First-principles data

Within r²SCAN, polar orthorhombic (Pca21) Hf0.5Zr0.5O2 with Zn on 3.12% of the cation sites and compensating vacancies on 1.56% of the O sites ((001) film at +2% biaxial strain, one quasi-random Zr16Hf15ZnO63 cell) (remark: not checked against measurements) is found to have an εr^S (static, mean) of 26.3, an ε⊥ (static, normal to the film plane, fixed strain) of 27.7, a direction-averaged optical permittivity of 4.81, a static dielectric constant for E ∥ a (long axis), clamped cell of 21.2, an ε22(0), electronic plus ionic, at fixed strain of 30.0 and an εcc(0) at fixed strain, c being the polar axis of 27.7.
Within GGA-PBEsol, rutile TiO2 ((001) film at +1% biaxial strain, space group I212121, the ideal rutile cell's axes a ≤ b, single domain at 0 K and fixed strain) (remark: the same calculation in r2SCAN+rVV10 missed its lab check; its symmetry isn't settled; undoped rutile TiO2 comes out much too soft) is found to have an avg. static dielectric constant κ of 298, a static out-of-plane permittivity of 520, an εs along a of 185, a total (electronic + ionic) dielectric constant along b of 185 and a static permittivity parallel to the c axis of 520.
Within GGA-PBEsol, HfO₂ in the monoclinic P21/c phase with cation-site fractions of 12.5% Gd and 6.25% Ce and a compensating O-site vacancy fraction of 3.12% (zero stress, one Hf₂₆Gd₄Ce₂O₆₂ special quasirandom structure (SQS)) is found to have an εr^S (static, mean) of 19.2, a smallest principal value of εr^S (static) of 17.2, a middle eigenvalue of the static dielectric tensor at fixed strain of 19.1 and a largest principal static dielectric constant at fixed strain of 21.3.
tetragonal (P42/nmc) HfO2 with Ba on 3.12% of the cation sites and compensating vacancies on 1.56% of the O sites (clamped to the polar phase's (001) plane at -1% biaxial strain, in its own lowest orientation, one quasi-random Hf31BaO63 cell) was studied in r²SCAN+rVV10 (remark: this method missed its lab check; the tetragonal cell is distorted, and is tetragonal only on average), where its εr^S (static, mean) equals 31.7, its static ε^S33 in the film frame, with the fourfold axis in the film plane equals 31.2, its smallest principal value of εr^S (static) equals 25.0, its middle eigenvalue of the static dielectric tensor at fixed strain equals 28.7 and its largest principal static dielectric constant at fixed strain equals 41.5.
HfO₂ (polar orthorhombic, No. 29) doped with Lu and Ta on 6.25% and 6.25% of the cation sites respectively (zero stress, one Hf₂₈Lu₂Ta₂O₆₄ special quasirandom structure (SQS)) was studied in GGA-PBEsol, where its εr^S (static, mean) equals 22.7, its static dielectric constant for E ∥ a (long axis), clamped cell equals 20.4, its ε22(0), electronic plus ionic, at fixed strain equals 25.3 and its εcc(0) at fixed strain, c being the polar axis equals 22.5.
Within r²SCAN, B-doped, O-deficient tetragonal Hf₀.₅Zr₀.₅O₂ (P42/nmc) with B on 12.5% of cation sites and compensating vacancies on 3.12% of O sites (zero stress, one Hf₁₄Zr₁₄B₄O₆₂ special quasirandom structure (SQS)) (remark: the same calculation in r2SCAN+rVV10 missed its lab check; the tetragonal cell is distorted, and is tetragonal only on average; the cell is held, and may deform if free) is found to have an εr^S (static, mean) of 31.3, a smallest principal value of εr^S (static) of 20.0, a middle eigenvalue of the static dielectric tensor at fixed strain of 28.3 and a largest principal static dielectric constant at fixed strain of 45.7.
the monoclinic P21/c phase of ZrO₂ with 1.56% of the O atoms removed for charge compensation and 6.25% of the cations replaced by La, layer by layer, in adjacent cation planes normal to the b axis of the ferroelectric phase (unstrained Zr₃₀La₂O₆₃ supercell) was studied in HSE, where its εr^S (static, mean) equals 20.3, its smallest principal value of εr^S (static) equals 17.3, its middle eigenvalue of the static dielectric tensor at fixed strain equals 21.2 and its largest principal static dielectric constant at fixed strain equals 22.4.
P42/nmc tetragonal Hf₀.₅Zr₀.₅O₂:(Sc,F), Sc on 6.25% of cation sites, F on 3.12% of anion sites (zero stress, one Hf₁₅Zr₁₅Sc₂O₆₂F₂ special quasirandom structure (SQS)) was studied in r²SCAN+rVV10 (remark: this method missed its lab check; the cell is held, and may deform if free), where its εr^S (static, mean) equals 57.1, its smallest principal value of εr^S (static) equals 18.4, its middle eigenvalue of the static dielectric tensor at fixed strain equals 73.0 and its largest principal static dielectric constant at fixed strain equals 80.0.